Simulation summary

| Formula | Case | Functional | Remark | Result |
|---|---|---|---|---|
| hydrogen-terminated Si(001)-2×1 surface | reaction SnH4(g) + H* → SnH3* + H2(g) (exchange with a surface group; the two bonds swap partners) at a surface Ge atom next to Ge, 2.36 nm² supercell | transition-state theory on r²SCAN+rVV10 | not checked against measurements | base-10 logarithm of the per-site rate (s⁻¹, per free site) of barrier crossing from the gas at 1 Torr and 400 °C -9.3; base-10 logarithm of the per-site rate (s⁻¹, per free site) of barrier crossing from the gas at 1 Torr and 600 °C -6.4; base-10 logarithm of the per-site rate (s⁻¹, per free site) of barrier crossing from the gas at 1 Torr and 800 °C -4.5; base-10 logarithm of the per-site rate (s⁻¹, per free site) of barrier crossing from the gas at 1 Torr and 1000 °C -3.2; log10 of the rate coefficient in s⁻¹ for crossing the barrier out of the adsorbed state at 400 °C -1.1 |
| Si(110):H (1 H per top Si) | etch step (*Si)(*SiH)2SiH + H2O(g) → (*Si)(*SiH)SiH(OH) + *SiH2 (H2O breaking the Si-Si chain bond), cell area 1.25 nm² | transition-state theory on RPBE//r²SCAN+rVV10 | r2SCAN+rVV10 missed its lab check on barriers | log10 reaction rate (s⁻¹ per free site, from gas, 1 Torr, 25 °C) -33.2; log10 reaction rate (s⁻¹ per free site, from gas, 1 Torr, 250 °C) -17.9; log10 reaction rate (s⁻¹ per free site, from gas, 1 Torr, 600 °C) -9.7 |
| (101) surface of α-cristobalite SiO2 with a single-silanol density of 4.9 nm⁻² | etch step (*O)SiF3 + CHF3(g) → *OCHF2 + SiF4(g) (CHF3 breaking the last Si-O back bond; once the site has reacted with 2 HF), cell area 1.63 nm² | transition-state theory on HSE06-D3(BJ)//r²SCAN+rVV10 with a ωB97M-V cluster correction | r2SCAN+rVV10 missed its lab check on barriers | log10 reaction rate (s⁻¹ per free site, from gas, 1 Torr, 25 °C) -39.5; log10 reaction rate (s⁻¹ per free site, from gas, 1 Torr, 250 °C) -22.7; log10 reaction rate (s⁻¹ per free site, from gas, 1 Torr, 600 °C) -13.5; common logarithm of the rate coefficient in s⁻¹ for crossing the barrier from the adsorbed state at 25 °C -33.0; common logarithm of the rate coefficient in s⁻¹ for crossing the barrier from the adsorbed state at 250 °C -14.6; common logarithm of the rate coefficient in s⁻¹ for crossing the barrier from the adsorbed state at 600 °C -4.8 |
| H-passivated 4H-SiC(000-1) surface with bilayer steps | reaction CH3(g) + H* → CH4(g) (abstraction by a radical) at a surface Si atom at a step's edge, 2.62 nm² supercell | transition-state theory on RPBE//r²SCAN+rVV10 | r2SCAN+rVV10 missed its lab check on barriers | base-10 logarithm of the per-site rate (s⁻¹, per free site) of barrier crossing from the gas at 1 Torr and 1100 °C 3.2; base-10 logarithm of the per-site rate (s⁻¹, per free site) of barrier crossing from the gas at 1 Torr and 1350 °C 3.4; base-10 logarithm of the per-site rate (s⁻¹, per free site) of barrier crossing from the gas at 1 Torr and 1600 °C 3.6 |